Computed values

HSE06 gives a beryllium substitutional on silicon (BeSi) in 4H-carborundum (4H, q = 0, S = 1, Si(h) site, approx. Cs symmetry) a net spin on all the Be atoms of 0.13 electrons, a net spin on all the C atoms of 1.79 electrons and a net spin on all the Si atoms of 0.08 electrons.

r2SCAN on HSE06 geometries predicts that the beryllium-chlorine pair (BeGa–ClO) in monoclinic gallium sesquioxide (+1 charge state, total spin 1/2, 4-coordinate Ga site (average Ga–O distance 1.84 Å) and 3-coordinate O site (average O–Ga distance 1.91 Å), approximate point group C1) has a net spin on all the Be atoms of -0.01 electrons, a net spin on all the Cl atoms of 0.03 electrons, a net spin on all the Ga atoms of -0.02 electrons and a net spin on all the O atoms of 1.00 electrons.